Calculated properties

| formula | symmetry | case | theory | remark | result |
|---|---|---|---|---|---|
| Al₂Ga₃PAs₄ | Cm | - | WC | doubtful: it includes the strain energy of another functional's geometry | E_f -0.40 eV atom⁻¹ |
| quaternary Heusler SnCoRhMn (110) surface | - | film thickness 4.3 Å | r2SCAN meta-GGA | - | surface energy σ 1.65 J/m^2 |
| ScFeCo2C | P4/mmm | - | DFT (PBEsol) | - | cell volume per atom 10.7 A^3/atom |
| LaPdGe2Si | I4mm | (100) surface, 11.1 Å film | HSE06 hybrid DFT | - | D(E) averaged from about 0.2 eV below to about 0.2 eV above EF 0.332 states/eV per atom |
| Ta₃AsP₂ (112̄0) surface | P6̄m2 | film thickness 5.0 Å | r2SCAN meta-GGA | - | D(E) averaged from about 0.2 eV below to about 0.2 eV above EF 0.728 states/eV per atom |
| Al₃NiCo₂ (110) surface | P4/mmm | film thickness 8.0 Å | HSE06 hybrid DFT | - | electron work function 4.68 eV |
| VMg₃O₄ | P2/c | neutral vacant oxygen site (Va(O)) (next to 4 Mg and 2 V), 32-site supercell | r2SCAN meta-GGA | - | average outward displacement of the defect's nearest neighbors -0.021 angstrom; maximum atomic displacement in the host lattice 0.108 angstrom |
| H6AlO4I | C2/c | Ge substituting for Al, 1 in 4 | mTASK | - | total magnetic moment per cell 0.995 μB; highest spin moment of any atom 0.515 μB |